Computed values

Ta4V6GeSi (P-3m1), +2% biaxial strain in the (0001) plane by DFT (PBEsol) → density of states within about 0.4 eV of the Fermi energy 1.099 states/eV per atom, total energy per atom referenced to zero strain 11.19 meV atom⁻¹, avg. in-plane stress (+ = tension) 5.564 GPa
V3Si (I-42m) by hybrid DFT (HSE06) → density of states within about 0.4 eV of the Fermi energy 0.529 states/eV per atom
Mn-Co-Ga compound MnCo3Ga2 (P-3m1) by optB88-vdW → density of states within about 0.4 eV of the Fermi energy 0.644 states/eV per atom, spin polarization near the Fermi level 37.87 %, maximum site-projected spin moment 2.870 μ_B
Mn4Ru8SbAs3 (Pm-3m), -2.25% uniaxial strain along [001], other dimensions held by BEEF-vdW → density of states within about 0.4 eV of the Fermi energy 0.597 states/eV per atom, spin polarization near the Fermi level 81.97 %, maximum site-projected spin moment 3.470 μ_B, total energy per atom referenced to zero strain 7.332 meV atom⁻¹, σ (uniaxial, tension positive) -7.441 GPa
tantalum tungsten selenide TaW3Se8 (Imm2), +1.5% uniaxial strain along [100], other dimensions held by r2SCAN+D3(BJ) → density of states within about 0.4 eV of the Fermi energy 0.249 states/eV per atom, total energy per atom referenced to zero strain 2.593 meV atom⁻¹, σ (uniaxial, tension positive) 2.739 GPa
zirconium tantalum selenide Zr3TaSe8 (C2/m) by r2SCAN+rVV10 → density of states within about 0.4 eV of the Fermi energy 0.322 states/eV per atom, energy difference ΔE with respect to the R-3m ordered configuration -0.011 meV atom⁻¹
Pt6GeSi2 (Fmmm) by SCAN → density of states within about 0.4 eV of the Fermi energy 0.260 states/eV per atom
Cu2ZnGeS4 (Ama2), +1.5% biaxial strain in the (100) plane by OFR2 → density of states within about 0.4 eV of the Fermi energy 0.315 states/eV per atom